DFT results

carbon (C) [Fd3̄m, #227], Zr at a substitutional site, charge +1, spin 1/2, about Cs symmetry, nucleus: C with 4 C at 1.51 to 1.55 Å, 2.19 Å from the atom with the most spin, mean of 2 alike | PBEsol on HSE06 geometries | A_iso(¹³C): 3.65 MHz | b(¹³C) (where A∥ = a + 2b): 1.98 MHz | local spin population from Voronoi analysis: 0.012 electrons
4H-silicon carbide [P6₃mc, #186], substitutional Os impurity at the Si site, 4H polytype, charge +1, spin 1/2, on the quasi-cubic site of Si, about Cs symmetry, nucleus: C with 3 Si at 1.90 Å and 1 Os at 1.97 Å, 1.97 Å from the atom with the most spin | DFT-HSE06 | A_iso(¹³C): -10.0 MHz | b(¹³C) (where A∥ = a + 2b): 3.39 MHz | local spin population from Voronoi analysis: 0.024 electrons | PAW-sphere s spin population of the atom: -0.001 electrons | PAW-sphere p spin population of the atom: 0.005 electrons